At the hybrid DFT (HSE06) level, Mg2GaPN4 in Pmn21, no. 31 shows a computed minimum direct energy gap of 4.07 eV, a computed band gap with SOC of 4.07 eV, a theoretical density of 3.89 g/cc and a signed distance to the hull of all other phases (positive above) of 32 meV atom⁻¹. At the AMSET (on r2SCAN's bands) level, Tl2CeSe3 in P21/m, no. 11 shows an electron mobility in the photodiode of 0.1 cm²/Vs and a hole mobility in the photodiode of 10.5 cm²/Vs. According to r2SCAN+rVV10, ordered PdSe0.5S0.5 in P42, no. 77 has a shear modulus μ of 28 GPa and a modulus of elasticity in tension of 78 GPa. At the DFT (r2SCAN) level, Ho4GaGe3 in Pmm2, no. 25 shows a λ × mean-squared phonon energy from r2SCAN (SOC correction included, if any) of 84 meV² and a r2SCAN logarithmically averaged phonon energy ħω_log, with the spin-orbit coupling correction if any of 14.1 meV.